Calculated properties

We ran HSE12 on Al4NP3 [Amm2, No. 38] and found that its calculated widest gap near the Fermi level is 0.697 eV and its calculated gap between filled and empty levels is 0.697 eV.
When Co2SrGeP [I4mm, No. 107] is calculated with PET-OMat-S (machine-learned potential), the elastic constant C44 is 47.43 GPa, the Poisson's ratio (Hill average) is 0.273, the longitudinal speed of sound in a polycrystal is 4.568 km/s, the transverse speed of sound in a polycrystal is 2.551 km/s and the elastic Debye temperature is 326.5 K.
When the (100) surface of MgNb2Ir2 [P4/mbm] (15.3 Å film) is calculated with r2SCAN+SOC, the work function is 4.20 eV.
We ran DFT-r2SCAN on GdRbTe4 [P4/nbm, No. 125] and found that its largest spin moment on one atom is 6.796 μB.
We ran HSEsol on the (100) bismuth phosphate surface [Cmcm, No. 63] (t_film = 7.0 Å) and found that its calculated smallest direct gap is 5.733 eV.
When a film, in (11-20) orientation, of VScB4 (approximately 8 Å thick, with Ti on the outermost Sc sites) is calculated with DFT-PBEsol, the work function is 5.09 eV.
We ran DFT-PBEsol on a neutral Hg-on-Se antisite defect (HgSe) (next to 3 Cd and 1 Hg) in Hg2Cd2PbSe5 [P1, No. 1] (30-atom supercell) and found that its mean outward shift of the defect site's first shell of neighbours is 0.067 Å and its largest shift of a host atom is 1.408 Å.
When an Y substitutional (YSb) in rhombohedral antimony [R-3m, No. 166] (doped with 6.25% yttrium) is calculated with DFT (LDA), the density of states within about 0.4 eV of the Fermi level is 0.217 states/eV per atom.